{"formula": "an extra N atom in amorphous Ti35Al15N50", "case": "in one cell, at the highest saddle of the easiest endless path, with nearby atoms Al 1.87, Ti 1.87, Ti 2.30, Ti 2.36 Å away, without zero-point energy", "xc": "PBEsol on rescaled r²SCAN geometries", "remark": "not checked against measurements; an unconverged hop may be higher; exchange with the host's own atoms wasn't searched, and may be easier; for H in metallic glasses such barriers are mostly above the measured ones; a learned potential made the glass", "permeation activation energy (per atom, referenced to gas-phase N₂) [eV]": 1.79, "Ea,diff [eV]": 3.56}
{"formula": "additional He atom in a-Ti₃₅Si₂₂N₄₃", "case": "averaged over supercells, no ZPE correction", "xc": "RPBE on rescaled r²SCAN geometries", "remark": "not checked against measurements; for H in metallic glasses such barriers are mostly above the measured ones; a learned potential made the glass", "activation energy for helium permeation per atom, relative to the gas [eV]": 2.80}
{"formula": "an extra He atom in amorphous MoN", "case": "in one cell, at the highest saddle of the easiest endless path, with nearby atoms Mo 1.77, N 1.93, Mo 2.24 Å away, without zero-point energy", "xc": "PBEsol on rescaled r²SCAN geometries", "remark": "not checked against measurements; for H in metallic glasses such barriers are mostly above the measured ones; a learned potential made the glass", "activation energy for helium permeation per atom, relative to the gas [eV]": 3.81, "Ea,diff [eV]": 2.76}
{"formula": "additional Cl atom in a-Ru₃₇Ta₃₇N₂₆", "case": "in one cell, at the highest saddle of the easiest endless path, with nearby atoms Ru 2.23, Ru 2.26, Ta 2.37, Ta 2.40, Ru 2.48, Ta 2.90 Å away, without zero-point energy", "xc": "RPBE on rescaled r²SCAN geometries", "remark": "not checked against measurements; an unconverged hop may be higher; for H in metallic glasses such barriers are mostly above the measured ones; a learned potential made the glass", "permeation activation energy (per atom, referenced to gas-phase Cl₂) [eV]": 4.14}
{"formula": "additional O atom in a-NbN", "case": "in one cell, at the highest saddle of the easiest endless path, with nearby atoms Nb 2.16, Nb 2.19, Nb 2.23, N 2.42, Nb 2.51, Nb 2.62, Nb 2.70 Å away, without zero-point energy", "xc": "r2SCAN", "remark": "not checked against measurements; for H in metallic glasses such barriers are mostly above the measured ones; a learned potential made the glass", "activation energy Qp for permeation from gaseous triplet O₂ on a per-atom basis [eV]": -1.67, "Ea,diff [eV]": 2.56}
{"formula": "additional O atom in a-Mo₃₆Si₁₈N₄₆", "case": "averaged over supercells, no ZPE correction", "xc": "r2SCAN", "remark": "not checked against measurements; the glass itself settled at a saddle, which makes this unsure; for H in metallic glasses such barriers are mostly above the measured ones; a learned potential made the glass", "activation energy Qp for permeation from gaseous triplet O₂ on a per-atom basis [eV]": -0.44}
{"formula": "an extra H atom in amorphous Ta4N", "case": "in one cell, at the highest saddle of the easiest endless path, with nearby atoms Ta 1.83, Ta 1.92, Ta 1.95 Å away, without zero-point energy", "xc": "r2SCAN", "remark": "not checked against measurements; for H in metallic glasses such barriers are mostly above the measured ones; a learned potential made the glass", "permeation activation energy (per atom, referenced to gas-phase H₂) [eV]": 0.09, "Ea,diff [eV]": 0.70}
{"formula": "additional He atom in a-Ta₂N", "case": "averaged over supercells, no ZPE correction", "xc": "RPBE on rescaled r²SCAN geometries", "remark": "not checked against measurements; a cell of the glass isn't fully settled; the settled glass's own saddles weren't calculated, which makes the barrier unsure; one hop may have a higher saddle; for H in metallic glasses such barriers are mostly above the measured ones; a learned potential made the glass", "activation energy for helium permeation per atom, relative to the gas [eV]": 4.14}
{"formula": "an extra H atom in amorphous Ru72B28", "case": "mean over cells, without zero-point energy", "xc": "RPBE on rescaled r²SCAN geometries", "remark": "the same calculation in r2SCAN missed its lab check on diffusion barriers; for H in metallic glasses such barriers are mostly above the measured ones; a learned potential made the glass", "permeation activation energy (per atom, referenced to gas-phase H₂) [eV]": 0.79, "Ea,diff [eV]": 0.63}